{"formula": "La2PSe", "sg": "P4/mmm", "case": "in the La2AsSe lattice", "xc": "PBEsol", "ρλ figure of merit for basal-plane transport [10⁻¹⁶ Ω m²]": 20.14, "bulk resistivity × MFP, c direction [10⁻¹⁶ Ω m²]": 20.27}
{"formula": "MgTi2C", "sg": "R3m", "xc": "MACE-MPA-0 (machine-learned potential)", "bulk modulus B [GPa]": 107}
{"formula": "Ga2PN", "sg": "P4/mmm", "case": "(001)-plane biaxial strain: -1.2%", "xc": "HSE06", "electronic DOS in a window of about ±0.2 eV centered on the Fermi energy [states/eV per atom]": 0.267, "⟨vF⟩ [10⁵ m/s]": 6.250, "strain energy [meV per atom]": 3.540, "mean biaxial stress (tension positive) [GPa]": -3.767}
{"formula": "Ba2CuO2I", "sg": "R-3m", "xc": "r2SCAN", "lowest optical-branch frequency at the BZ center (negative for an imaginary mode) [1/cm]": 43.57, "average κL at room temperature [W/m·K]": 3.770, "lattice thermal conductivity perpendicular to the c axis at room temperature [W/m·K]": 4.077, "κph ∥ c at room temperature [W/m·K]": 3.157, "isotopically pure lattice thermal conductivity κ_pure at room temperature, averaged over x, y and z [W/m·K]": 3.785}